{"formula": "NiSi(010) (clean surface, Pnma indexing, b = shortest axis)", "case": "O atom (bonded to C and Si; one of 2 alike) of intact adsorbed Si(OEt)4, adsorbed at an areal density of 0.44/nm²", "xc": "r²SCAN ΔSCF on r²SCAN+rVV10 geometries", "remark": "not checked against measurements; the thin slab distorts; the surface is metastable, as it has a lower form", "core-level O 1s binding-energy shift (relative to O bonded to C and Si in gaseous Si(OEt)4, after adding the adsorbate-free surface's work function) [eV]": 1.01, "initial-state part of the O 1s shift (relative to O bonded to C and Si in gaseous Si(OEt)4, after adding the adsorbate-free surface's work function) [eV]": 2.43, "final-state (screening) part of the O 1s shift (relative to O bonded to C and Si in gaseous Si(OEt)4, after adding the adsorbate-free surface's work function) [eV]": -1.42}
{"formula": "the reaction Ru(acac)2(CO)2* → Ru(CH3C(O)CHC(CH2)O)(acac)(CO)2* + H* on Ru(0001) precovered with 23.9 B per nm²", "case": "1.59 nm² cell, acac: acetylacetonate", "xc": "rev-vdW-DF2", "remark": "the surface itself rearranges; the search may have missed a lower arrangement of the layer", "C-H bond length in the transition state (breaking bond) [angstrom]": 1.77, "magnitude of the TS imaginary frequency with the slab atoms held fixed [cm^-1]": 564, "transition-state net Bader charge of the adsorbate [e]": -1.89, "ZPE correction to the forward barrier [eV]": -0.17}
{"formula": "clean GaAs(110) surface", "case": "etch step NF3(g) → F (on 1 Ga) + NF2 (on 1 As) (NF3 breaking its N-F bond), cell area 1.35 nm²", "xc": "r²SCAN+rVV10", "remark": "its k-points omit Γ, so the gap may be too wide", "calculated gap between the highest occupied and lowest unoccupied levels of the thin slab before reaction, including surface states [eV]": 1.69, "calculated HOMO–LUMO gap of the thin slab at the transition state, including surface states [eV]": 1.18, "calculated E_gap (thin slab, incl. surface states, products adsorbed) [eV]": 1.64}
{"formula": "monoclinic HfO2", "sg": "P21/c", "case": "Ca on Hf's site next to interstitial H, net spin 1 μB at charge -2 and 0 μB at charge -3, in a metastable form at charge -2", "xc": "DD-r²SCAN", "remark": "one charge is never the lowest (negative U); the pair isn't bound at some charges", "total mass-weighted distortion ΔQ (-2/-3) [amu^½ Å]": 4.14, "peak atomic displacement for the -2/-3 charge-state pair [angstrom]": 0.51}
{"formula": "a-InGaZnO (In:Ga:Zn = 5:1:6)", "case": "O atom (bonded to 2 In and 2 Zn; 3.45 Å from the defect) at an O vacancy with one H 2.0 Å away (charge -1; as H on metal; the missing O was bonded to 1 In, 1 Ga and 1 Zn; the metals nearest to the vacant site are Zn at 1.6 Å, Ga at 1.7 Å, In at 2.3 Å, Zn at 3.4 Å and In at 3.4 Å)", "xc": "r2SCAN", "remark": "not checked against measurements; a learned potential made the glass; it may ionize in a larger cell; metals trap two of the electrons, and in HSE06 such forms are almost never as stable as charge +1; without the cell's charged background, about 0.2 eV higher per unit of positive charge; with the core hole its sign may differ", "initial-state chemical shift of the O 1s binding energy from its mean in the defect-free film [eV]": -0.06, "initial-state ΔBE(O 1s) vs. the same atom without the defect [eV]": -0.12}
{"formula": "A-lanthanum sesquioxide", "case": "O self-interstitial next to an O self-interstitial, charge -1, spin 1/2, about C1 symmetry, nucleus: La with 8 O at 2.34 to 2.87 Å, 2.71 Å from the atom with the most spin", "xc": "PBEsol on HSE06 geometries", "remark": "this charge is never the stable one; the isotropic part lacks core polarization", "isotropic part of the ¹³⁹La hyperfine tensor [MHz]": -17.8, "lanthanum-139 axial hyperfine parameter b (with A∥ = a + 2b) [MHz]": 1.91}
{"formula": "intermediate in the aqueous oxidation of the Si-Ge bond of Si(OH)F2-GeH3 (a cluster model of SiGe) by peracetic acid", "case": "3 further explicit waters, etchant at 1 mol/L, multistep oxidation; at this point: adduct", "xc": "ωB97M-V/SMD//B3LYP-D4", "WBI of the Si–Ge bond to the leaving group": 0.83, "net atomic charge of the silicon centre from intrinsic atomic orbitals [e]": 1.65, "leaving Ge atom charge (IAO) [e]": 0.12}
{"formula": "AlN (wurtzite), Ca content 16.7% and Zr content 16.7% of cation sites", "case": "ε = +2% (biaxial), (0001) film, Al₃₂Ca₈Zr₈N₄₈ SQS supercell, collective wurtzite-to-wurtzite inversion via the layered-hexagonal geometry", "xc": "r²SCAN+rVV10", "V‡ per cation site [Å3]": 22.51, "c/a ratio at the saddle point": 1.356, "calculated E_gap (at the transition state) [eV]": 0.94}
{"formula": "diamond cubic elemental silicon", "sg": "Fd-3m", "case": "substitutional Zn next to the Co interstitial, charge -1, spin 1, about C3v symmetry, nucleus: Si with 4 Si at 2.35 to 2.36 Å, 4.53 Å from the atom with the most spin, mean of 3 alike", "xc": "HSE06", "Voronoi spin population of the atom [electrons]": 0.004, "s-projected spin magnetization within the atom's PAW sphere [electrons]": 0.001, "net p-electron spin within the atom's projector augmented-wave sphere [electrons]": 0.002}
{"formula": "reaction CH3* → CH2* + H* on Si-terminated MnP-type RhSi(011) (axes b < a < c) precovered with 8.8 CH3 per nm²", "case": "supercell area of 1.58 nm²", "xc": "r²SCAN+rVV10//rev-vdW-DF2", "remark": "the same calculation in rev-vdW-DF2 missed its lab check on clean surfaces' barriers; the layer has a lower arrangement that the search missed; counts from the reactant's rearranged layer; the search may have missed a lower arrangement of the layer", "difference in gas-referenced transition-state energy between the covered and clean surfaces (covered − clean) [eV]": 0.75}
{"formula": "bare GaN(10-10)", "case": "etch step *GaCl2 + Cl2(g) → *GaCl2-Cl + Cl (on 1 N), where Cl is shared with Ga (Cl2 splitting its Cl-Cl bond; once the site has reacted with 2 Cl2), 0.99 nm² cell", "xc": "r²SCAN+rVV10", "remark": "the reference surface relaxed to a lower form; the saddle covers only a later part of the step; the site starts with other ligands than the equation's; charges from the smooth valence density", "Bader charge on the reacting Ga in the TS [e]": 1.59, "Bader charge on the reacting N in the TS [e]": -1.13}
{"formula": "a-InGaZnO (In:Ga:Zn = 1:1:2)", "case": "Zn atom (bonded to 4 O; 3.18 Å from the defect) at interstitial H (charge +1; as a hydroxyl; nearest metals Ga at 2.5 Å, Zn at 2.6 Å, Ga at 2.7 Å, In at 2.7 Å and In at 2.8 Å)", "xc": "r2SCAN", "remark": "such values missed their lab check; a learned potential made the glass; includes a lasting rearrangement of the glass", "⁶⁷Zn NMR quadrupolar coupling parameter C_Q [MHz]": 27.9, "EFG asymmetry parameter η": 0.73}
{"formula": "amorphous GeSe network", "case": "reaction Ge-Ge + H2 → Ge-H + H-Ge of one molecule with one Ge-Ge bond, at one 2.72 Å bond picked as typical, with the attacked Ge bonded to 2 Se and 1 Ge, and the leaving Ge to 2 Se and 2 Ge at angles of 114°, 115° and 127° to the bond, before the molecule comes", "xc": "r²SCAN+rVV10", "remark": "a learned potential made the glass", "QTAIM charge of the attacked Ge center [e]": 0.58, "Bader charge q(Ge) of the leaving atom [e]": 0.46}
{"formula": "antimony-doped c-SrTiO₃ (Pm-3m) (Sb on 6.25% of Ti sites, 1.0×10²¹ Sb atoms per cm³)", "case": "periodically repeated neutral dopants, lattice constants fixed at the undoped r2SCAN values, no SOC", "xc": "LAK on r²SCAN geometries", "remark": "not checked against measurements; forms that distort the whole host were lower", "rms electron–defect scattering matrix element of the dopant multiplied by supercell volume Ω, for q = 0.80 Å⁻¹ at 0.09 eV from the conduction band edge [eV Å³]": 39}
{"formula": "orthorhombic titanium disilicide (TiSi₂)", "sg": "Fddd", "case": "Si-site Ir, element-rich limits at μi = μi(pure element) or where a vacancy formation energy reaches zero, other compounds neglected", "xc": "RPBE on r²SCAN geometries", "remark": "not checked against measurements", "solution energy of Ir under Ti-rich conditions, relative to bulk Ir [eV]": 0.07, "solution energy of Ir under Si-rich conditions, relative to bulk Ir [eV]": 0.84}
{"formula": "single W adatom at a type-A step edge (square microfacet) of Cu(111)", "xc": "PBEsol", "remark": "the same calculation in r2SCAN+rVV10 missed its lab check on metal adatoms; the adatom is metastable, as it's lower once it enters or rearranges the surface", "adsorption energy at the step foot, relative to the free atom (negative = bound) [eV]": -5.009}
{"formula": "the reaction NH3* + Br* → NH2* + HBr* on Sc/Si-terminated ScSi(010) (axes c < a < b)", "xc": "harmonic transition-state theory on RPBE//rev-vdW-DF2", "log10 of the site-normalized backward rate constant in s⁻¹ at unit coverages, 300 °C": 7.5}
{"formula": "amorphous HfAl₂O₅ network", "case": "one Ar atom, site of lowest insertion energy in one supercell, nearest atom of the unperturbed glass 0.74 Å from its center, tightest contact Ar–O 2.59 Å", "xc": "r²SCAN on r²SCAN+rVV10 geometries", "remark": "not checked against measurements; a learned potential made the glass; bonds of the glass change; counted from a lower form of the glass", "solution energy (relative to the free gas, negative if bound) [eV]": 2.24}
{"formula": "rutile SnO2", "sg": "P42/mnm", "case": "Al on Sn's site next to F on O's site, charge +1, spin 1/2, about Cs symmetry, nucleus: Sn with 6 O at 2.03 to 2.24 Å, 2.24 Å from the atom with the most spin", "xc": "PBEsol on HSE06 geometries", "Voronoi spin population of the atom [electrons]": -0.006}
{"formula": "gas-phase dissociative ionization e⁻ + Nb(NMe2)5 → Nb(NMe2)4 + NMe2⁺ (rearranged) + 2 e⁻", "xc": "ωB97M-V//ωB97X-D3(BJ)", "remark": "not checked against measurements", "thermochemical threshold at 0 K [eV]": 7.83}
{"formula": "single Mn adatom on the bare wurtzite ZnO(10-10) surface", "xc": "rev-vdW-DF2", "remark": "the same calculation in r2SCAN+rVV10 missed its lab check on metal adatoms; the adatom is metastable, as it's lower once it enters or rearranges the surface", "adatom adsorption energy E_ads (gas-phase atom as zero, negative if bound) [eV]": -2.397}
{"formula": "cubic Mg₃CdTe₄", "sg": "P-43m", "case": "Cl interstitial, alloy with ordered site occupancies", "xc": "r²SCAN+rVV10", "chlorine Bader net charge at a total defect charge of -1 [e]": -0.96}
{"formula": "the aqueous cleavage of the Si-O bond of Si(OSiH3)(OH)2-OH (a cluster model of SiO2) by HF2⁻ with NH4⁺", "case": "3 further explicit waters, etchant at 1 mol/L, its parts already together, associative path", "xc": "ωB97M-V/C-PCM//B3LYP-D4", "remark": "this method missed its lab check; the vibrations don't confirm a saddle", "Gibbs free energy of the second transition state (H transfer) relative to the separated reactants at 25 °C [kJ mol⁻¹]": 29.9}
{"formula": "Br transfer from Al(CH₃CH(CH₂)CH₃)Br* to the Al-terminated D023-ZrAl₃(110) surface, forming Al(CH₃CH(CH₂)CH₃)* + Br*", "xc": "rev-vdW-DF2", "Al-Br bond length in the transition state (breaking bond) [angstrom]": 3.00, "magnitude of the TS imaginary frequency with the slab atoms held fixed [cm^-1]": 35, "transition-state net Bader charge of the adsorbate [e]": -0.72, "ZPE correction to the forward barrier [eV]": 0.01}